monoclinic In2SnGeO7 (space group Cm) was studied in SG4, where its hole eff. mass (directional harmonic avg.) equals 2.099 m0.
Within DFT-LDA, Cs2InCl5 (space group P4/mmm) (remark: doubtful) is found to have a hole eff. mass (directional harmonic avg.) of 1.805 m0.
Al2CO (space group R-3m) was studied in r2SCAN meta-GGA, where its hole eff. mass (directional harmonic avg.) equals 0.621 m0.
Within DFT (PBEsol), tetragonal tin mercury zinc selenide Sn2Hg2ZnSe5 (space group I-4m2) (remark: doubtful: the gap is so narrow that the bands may be inverted) is found to have a hole eff. mass (directional harmonic avg.) of 1.474 m0.